tetragonal SnCdO₂ (space group P4mm) (at 4 GPa) was studied in PBE+D3, where its calculated bandgap equals 0.25 eV. Within PET-OMAD-S (machine-learned potential), monoclinic Sr₄ScNbO₈ (space group C2/m) (+1% uniaxial strain along [010], other dimensions held) is found to have a ΔE vs. the undeformed cell of 1.098 meV/atom and a σ (uniaxial, tension positive) of 2.427 GPa.